DFT results

ScPdSb (P4/nmm) was studied in r2SCAN+rVV10, where its E_hull (compound itself excluded from the hull) equals 124 meV atom⁻¹ and its total density of states (TDOS) at EF equals 0.16 per eV per atom.